First-principles data

Q: What does GGA-PBEsol give for a neutral Ba vacancy (9-fold site) in Ruddlesden–Popper Ba$_{3}$Zr$_{2}$O$_{7}$ (periodic cell with 24 atoms)?
A: The average outward relaxation of the first-neighbor shell around the defect is 0.063 angstrom and the maximum host-atom displacement is 0.132 angstrom.

Q: What does GGA-PBE give for the (100) surface of Co2HfSi2 (I4/mmm) (7.4 Å film)?
A: The electron work function is 4.57 eV.

Q: What does SCAN give for ordered W$_{0.5}$Mo$_{0.5}$SSe (P$\bar{6}$m2) (remark: doubtful: it includes the strain energy of another functional's geometry)?
A: The formation energy from the elements is -0.73 eV/atom.

Q: What does HSE06@PBE give for the (0 1 0) surface plane of GaAlO$_{3}$ (Cc) (5.6 Å thick film)?
A: The electron affinity χ is 3.49 eV.

Q: What does LDA give for a sheet of rhombohedral CrBr$_{3}$ (1 layer thick)?
A: The IP is 6.30 eV.

Q: What does WC give for the (11$\bar{2}$0) surface plane of SiC$_{2}$ (P$\bar{3}$m1) (7.3 Å thick film) (remark: doubtful: it includes the strain energy of another functional's geometry)?
A: The surface energy is 2.07 J/m2.

Q: What does GGA-PBEsol give for the (11-20) surface of CuPt-ordered InAlP2 (R3m) (4.0 Å film)?
A: The electron affinity χ is 3.75 eV.

Task: estimate the LAK result for a neutral N vacancy (site 6 of 6) in ordered Ga$_{0.5}$Al$_{1.5}$BN$_{3}$ (Cm) (periodic cell with 36 atoms).
Answer: net spin magnetisation per cell 1 Bohr magnetons and largest on-site spin moment 0.295 Bohr magnetons